Compound	Theory	lg(k_f/s⁻¹) at 200 °C, site-normalised, unit coverages	lg(k_f/s⁻¹) at 300 °C, site-normalised, unit coverages	lg(k_f/s⁻¹) at 400 °C, site-normalised, unit coverages	log10 of the backward rate constant in site⁻¹ s⁻¹ at 300 °C and unit coverages
reaction CH₃C(C)CHC(CH)CH₃* + O* → CH₃C(C)CHC(C)CH₃* + OH* on the Ru(0001) surface	harmonic transition-state theory on RPBE//rev-vdW-DF2	-0.3	2.1	3.8	3.9